Computed values

NiCu2Si in I-4m2, tetragonal, neutral vacant nickel site, 32-site supercell, all Δμ = 0 relative to the elemental phases by r2SCAN → defect formation energy 1.07 eV
Ag2HgBr4 in I-42m, tetragonal, neutral argon at an interstitial site, 35-site supercell, all Δμ = 0 relative to the elemental phases by r2SCAN → defect formation energy 0.61 eV
BaPdSe2 in Cmcm, orthorhombic by PET-OMat-S+D3(BJ) (machine-learned potential) → GH 17.60 GPa, Young's modulus (Voigt–Reuss–Hill average) 46.03 GPa, maximum phonon frequency at Γ (simulation cell) 260.6 cm⁻¹, ν (Hill average) 0.308, polycrystalline longitudinal sound velocity 3.252 km s⁻¹, aggregate shear-wave velocity VS 1.714 km s⁻¹
RbNaHg2Br6 (11-20) surface in R-3, rhombohedral, 14.2 Å thick film by HSE06 (remark: doubtful: the cells may differ in a second way, such as a distortion that only some of them made, so their differences needn't come from the stated change) → valence band maximum below the vacuum level 7.56 eV
Mg2Pb5S7 in C2/m, monoclinic, neutral sulfur on the lead site (site 2 of 3), 42-site supercell by r²SCANh → calculated width of the largest electronic gap close to EF 0.836 eV, calculated HOMO-LUMO gap 0.111 eV
TaIrSi in Pnma, orthorhombic, silver replacing tantalum, doped with 25% silver by rSCAN → D(E) averaged from about 0.4 eV below to about 0.4 eV above EF 0.513 states/eV per atom
Mg3RhAg2, (101)-oriented slab, ca. 9 Å thick, in the ordered crystal's own setting by PBEsol → calculated band gap 0.00 eV
spinel Sn3N4 by PET-OMAD-S+D3(BJ) (machine-learned potential) → mean atomic volume 12.9 Å^3/atom
AgSbTe2 in Fd-3m, (110) surface, 12.0 Å film by r2SCAN → EA 4.03 eV
Bi2InSb3Te9 in P3m1, trigonal, neutral native antimony interstitial, 45-site supercell by r²SCAN+D3(BJ) → max. displacement of host atoms 3.362 Å
Ti3Ge in I4/mmm, tetragonal, gallium replacing germanium, sublattice concentration 1/9 by HSE06 → D(E) averaged from about 0.4 eV below to about 0.4 eV above EF 0.646 states/eV per atom
MgCo2O3 in Immm, orthorhombic by LDA (remark: not the ground state; doubtful: it includes the strain energy of another functional's geometry) → formation energy from the elements -1.51 eV atom⁻¹